DFT results

## S phase (MgCuAl₂), Cd_{Mg} center, 1/12 substitution
r²SCAN+D3(BJ)-ATM results
density of states within about 0.4 eV of the Fermi level: 0.249 states/eV per atom

## Pt6ZnSn in P4/mmm, Al substituting for Zn, 1 in 4
GGA-PBEsol results
density of states within about 0.4 eV of the Fermi level: 0.613 states/eV per atom

## MgAlB₄ in Immm, No. 71
LAK results
density of states within about 0.4 eV of the Fermi level: 0.121 states/eV per atom

## Ga₇AsSb₆ in Cm, No. 8, Sn_{Sb} center (site 3 of 6), 1/18 substitution
revPBE results
remark: doubtful
density of states within about 0.4 eV of the Fermi level: 0.089 states/eV per atom